First-principles data

Crystal; Space group; System; Theory; Remark; Result
IrMoPd2; Cmcm, #63; -; SOGGA11; -; "longitudinal speed of sound in a polycrystal 4.932 km/s; transverse speed of sound in a polycrystal 2.401 km/s; elastic Debye temperature 326.6 K"
P2RuW; P6_3/mmc, #194; -; r2SCAN+rVV10; -; density of states within about 0.2 eV of the Fermi level 0.433 states/eV per atom
GaIn3N3Sb; Cm, #8; -; rVV10; doubtful; density of states within about 0.4 eV of the Fermi level 0.196 states/eV per atom
CsHIRb3Te; Imm2, #44; -; r2SCAN+D3(BJ); doubtful: it includes the strain energy of another functional's geometry; energy of formation -1.14 eV/atom
Ge2O8SiSn; Cmmm, #65; -; r2SCAN0; -; calculated band gap 5.08 eV
HfN2Ti; Pmmn, #59; -; r2SCAN meta-GGA; -; calculated band gap 0.00 eV
O2Te; C2, #5; (100)-plane biaxial strain: +3%; r2SCAN+SOC; -; "energy relative to the unstrained cell 5.042 meV/atom; mean in-plane stress, positive in tension 1.649 GPa"
Cd2Mn6V3Zn; Cmmm, #65; -; SevenNet-0 (machine-learned potential); doubtful: it relaxed to a cell whose proportions differ from the given one's by over 8%; energy of formation 0.08 eV/atom
Au2LaPt; I4/mmm, #139; -; PET-OMat-S (machine-learned potential); -; lowest optical phonon at the zone centre (negative if imaginary) 45.67 cm⁻¹
BeLi2Se4Si; I-4, #82; -; DFT-LDA; -; hole mass (harmonic mean over directions) 0.451 m_e
I3PbRb; Pnma, #62; -; DFT (PBEsol); -; highest zone-centre vibration of the computed cell 118.8 cm⁻¹
AlEuGe2In; P3m1, #156; -; DFT (PBEsol); -; energy of formation -0.39 eV/atom
GaN5Sc4; I4/m, #87; -; DFT (PBEsol); -; hole mass (harmonic mean over directions) 0.390 m_e
A15 GeV3; Pm-3n, #223; -; PET-OMat-S (machine-learned potential); -; lowest optical phonon at the zone centre (negative if imaginary) 120.8 cm⁻¹
AlGa2; Fd-3m, #227; -; LDA (VWN); -; calculated band gap 0.00 eV
AlAsInSb; Pmm2, #25; (100) in-plane biaxial strain of -3.6%, no out-of-plane cell relaxation; DFT (PBEsol); -; calculated smallest direct gap 0.549 eV
BrCl5Cs2Pb; I4mm, #107; -; r2SCAN meta-GGA; without LO-TO splitting; top optical phonon 264 cm-1
Al4Ga2InP7; Cm, #8; -; HSE06 hybrid DFT; -; "density 3.247 g/cm³; mean distance to the nearest neighbour 2.378 Å; lattice constant a 27.94 Å; lattice constant b 3.910 Å; lattice constant c 5.531 Å; β of the conventional cell 101.4 °"
GeMo2Si3; P4/mmm, #123; -; PET-OMAD-S (machine-learned potential); -; energy of formation -0.49 eV/atom
As3Co2Ni3Pd; Amm2, #38; -; DFT (PBEsol); -; volume 12.3 Å³/atom
Al2AuPdTa2; C2/m, #12; -; SevenNet-l3i5 (machine-learned potential); -; energy of formation -0.36 eV/atom
EuAs2O4I; P4/mmm; -; LDA+U; -; "density of states within about 0.2 eV of the Fermi level 0.047 states/eV per atom; spin polarisation near the Fermi level 1.56 %; largest spin moment on one atom 5.957 μB"
BaNiSn3; I4mm, #107; (001)-plane biaxial strain: +2%; vdW-DF-cx; -; "density of states within about 0.2 eV of the Fermi level 0.409 states/eV per atom; energy relative to the unstrained cell 7.239 meV/atom; mean in-plane stress, positive in tension 2.088 GPa"
BeHgS2; I-42d, #122; -; PET-MAD-S 1.6+D3(BJ) (machine-learned potential); -; elastic Debye temperature 302.4 K